First-principles data

[r²SCAN-D4//ωB97X-D3(BJ)] vapor-phase ligand metathesis of ZrF4 with Si2H6 giving ZrHF3 and SiH3SiH2F (remark: not checked against measurements; the saddle lies below the separated products): Δ‡H at 298 K (singlet PES, referenced to separated reactants) = 88.8 kJ mol⁻¹